Calculated properties

## aminated m-HfO₂(001) with 3.8 NH₂ and 3.8 OH per nm², all in bridging positions, one impact of a neutral 25 eV Ar atom, incident along the normal, aimed at a point 0.1 Å from the highest Hf atom, on a line that passes 1.90 Å from H 1.2 Å above the top and 1.82 Å from N 0.4 Å above the top, slab at 0 K, at the moment of the greatest force on the projectile
r2SCAN+rVV10 on r2SCAN geometries results
remark: not checked against measurements; one trajectory, not a mean
potential energy referenced to the undisturbed surface and a distant projectile: 18.77 eV

## p(2×2) asymmetric-dimer model of clean Si(100), one impact of a neutral 25 eV Ar atom, incident at 30° from the normal, on a line that passes 0.69 Å from Si at the top and 1.27 Å from Si 1.4 Å below the top, slab at 0 K, at the moment of the greatest force on the projectile
PBEsol on r2SCAN geometries results
remark: not checked against measurements; one trajectory, not a mean
potential energy referenced to the undisturbed surface and a distant projectile: 8.83 eV

## WSe₂ monolayer, one impact of a neutral 5 eV O atom, incidence along the surface normal, lateral distance 0.51 Å to an Se at the top and 1.48 Å to a W 1.7 Å below the top, slab temperature 0 K, at peak projectile force
r2SCAN+rVV10 on r2SCAN geometries results
remark: not checked against measurements; one trajectory, not a mean
potential energy referenced to the undisturbed surface and a distant projectile: 3.57 eV

## single free-standing layer of hexagonal BN, one impact of a neutral 5 eV F atom, incident along the normal, aimed at a point 0.1 Å from the highest B atom, on a line that passes 0.10 Å from B at the top and 1.38 Å from N at the top, slab at 0 K, at the moment of the greatest force on the projectile
RPBE on r2SCAN geometries results
remark: not checked against measurements; one trajectory, not a mean
potential energy referenced to the undisturbed surface and a distant projectile: 3.68 eV

## siloxane-bridged bare quartz SiO₂(0001) (α phase), one impact of a neutral 25 eV Kr atom, incident along the normal, aimed at a point 0.1 Å from the highest Si atom, on a line that passes 1.57 Å from O at the top and 1.51 Å from O 0.1 Å below the top, slab at 0 K, at the moment of the greatest force on the projectile
r2SCAN+rVV10 on r2SCAN geometries results
remark: not checked against measurements; one trajectory, not a mean
potential energy referenced to the undisturbed surface and a distant projectile: 12.99 eV

## rearranged form of amorphous Al2O3 with F, one impact of a neutral 50 eV Ar atom, incident along the normal, aimed at a point 0.1 Å from the highest Al atom, on a line that passes 0.84 Å from F 1.3 Å above the top and 0.10 Å from Al at the top, slab at 0 K, at the moment of the greatest force on the projectile
PBEsol on r2SCAN geometries results
remark: not checked against measurements; one trajectory, not a mean; a learned potential made the glass
potential energy referenced to the undisturbed surface and a distant projectile: 11.24 eV

## pristine copper (100) surface, one impact of a neutral 50 eV Ar atom, θ = 0°, trajectory passing 0.95 Å from one outermost Cu and 1.75 Å from a second outermost Cu, substrate at 0 K, snapshot at the projectile's peak force
RPBE on r2SCAN geometries results
remark: not checked against measurements; one trajectory, not a mean
potential energy referenced to the undisturbed surface and a distant projectile: 20.99 eV

## (100) face of MgO with no adsorbed species, one impact of a neutral 25 eV Ar atom, incident along the normal, on a line that passes 1.09 Å from O at the top and 1.11 Å from Mg at the top, slab at 0 K, at the moment of the greatest force on the projectile
r2SCAN+rVV10 on r2SCAN geometries results
remark: not checked against measurements; one trajectory, not a mean
potential energy referenced to the undisturbed surface and a distant projectile: 11.28 eV

## (100) face of TiN with no adsorbed species, one impact of a neutral 5 eV O atom, incident along the normal, aimed at a point 0.1 Å from the highest Ti atom, on a line that passes 0.10 Å from Ti 0.2 Å below the top and 0.10 Å from N 2.2 Å below the top, slab at 0 K, at the moment of the greatest force on the projectile
DFT (r2SCAN) results
remark: not checked against measurements; one trajectory, not a mean
potential energy referenced to the undisturbed surface and a distant projectile: 4.37 eV

## clean Si₀.₅Ge₀.₅(100)-p(2×2) surface with buckled dimers, one impact of a neutral 50 eV Ar atom, incident at 55° from the normal, on a line that passes 0.66 Å from Si 3.0 Å below the top and 1.91 Å from Si 1.8 Å below the top, slab at 0 K, at the moment of the greatest force on the projectile
r2SCAN+rVV10 on r2SCAN geometries results
remark: not checked against measurements; one trajectory, not a mean
potential energy referenced to the undisturbed surface and a distant projectile: 17.03 eV

## rearranged a-Si₃N₄ + F + NH system, one impact of a neutral 25 eV Br atom, 0° incidence, line of flight 1.77 Å from H located 0.7 Å above the top and 1.30 Å from N located at the top, surface temperature 0 K, at the frame of greatest force on the projectile
PBEsol on r2SCAN geometries results
remark: not checked against measurements; one trajectory, not a mean; a learned potential made the glass
potential energy referenced to the undisturbed surface and a distant projectile: 8.94 eV

## bare Ru(0001), one impact of a neutral 5 eV Cl atom, incident along the normal, on a line that passes 0.77 Å from Ru at the top and 1.30 Å from Ru 2.0 Å below the top, slab at 0 K, at the moment of the greatest force on the projectile
RPBE on r2SCAN geometries results
remark: not checked against measurements; one trajectory, not a mean
potential energy referenced to the undisturbed surface and a distant projectile: 2.67 eV

## bare W(110), one impact of a neutral 75 eV Ar atom, incident along the normal, aimed at a point 0.1 Å from the highest W atom, on a line that passes 0.10 Å from W at the top and 1.48 Å from W 2.1 Å below the top, slab at 0 K, at the moment of the greatest force on the projectile
RPBE on r2SCAN geometries results
remark: not checked against measurements; one trajectory, not a mean
potential energy referenced to the undisturbed surface and a distant projectile: 63.80 eV

## GaN(0001), with three Cl for every four top Ga atoms, one impact of a neutral 25 eV Xe atom, incident along the normal, on a line that passes 1.42 Å from Cl 1.8 Å above the top and 0.16 Å from Ga 0.1 Å below the top, slab at 0 K, at the moment of the greatest force on the projectile
PBEsol on r2SCAN geometries results
remark: not checked against measurements; one trajectory, not a mean
potential energy referenced to the undisturbed surface and a distant projectile: 9.83 eV

## WS₂ monolayer, one impact of a neutral 25 eV Ar atom, θ_i = 0°, aim point 0.1 Å off the centre of the largest gap between the top atoms, impact parameters 1.73 Å and 1.87 Å to two S atoms at the top, T = 0 K, at the instant of maximum force on the projectile
DFT (r2SCAN) results
remark: not checked against measurements; one trajectory, not a mean
potential energy referenced to the undisturbed surface and a distant projectile: 11.30 eV